Simulation summary

[r2SCAN meta-GGA] Bi5Ga2O12 [C2/m]: average QTAIM atomic volume of Bi = 16.3 Å3, average QTAIM atomic volume of Ga = 7.1 Å3, average QTAIM atomic volume of O = 13.4 Å3
[r2SCAN shifted to the HSE06 gap] Na3LiBi2O6 [C2/m]: n (E ∥ a, λ = 589 nm) = 1.31, refractive index nb at 589 nm = 1.89, n(589 nm, E ⊥ ab) = 1.98
[r2SCAN meta-GGA] rhombohedral Na4PaPu3S8 [#166]: E_f = -1.90 eV/atom
[r2SCAN meta-GGA] Rb2Nb(IO3)6 [R-3]: in-plane (ab) hole effective mass = 24 m_0, mh* (∥ c) = 30 m_0
[r2SCAN meta-GGA] tetragonal Sr2Au4Ga3Bi [#115]: E_f = -0.58 eV/atom
[r2SCAN+rVV10 shifted to the HSE06 gap] hexagonal ScHBr2 [#194]: optical absorption edge at 1 μm⁻¹ (direct transitions only) = 3.71 eV, theoretical optical absorption onset relative to Eg = 0.18 eV, optical absorption edge at 10 μm⁻¹ (direct transitions only) = 3.84 eV, coefficient of direct absorption for 589 nm light = 0.00 per μm, ideal solar conversion efficiency of a 0.5 micron thick PV cell without phonon-assisted absorption = 0.5 %
[r2SCAN meta-GGA] cubic Laves phase ZrIr2: elastic constant C11 = 405 GPa, elastic constant C12 = 196 GPa, elastic constant C44 = 156 GPa
[HSE06 hybrid DFT] CrCoSi2 [P21]: theoretical VBM–CBM gap = 0.00 eV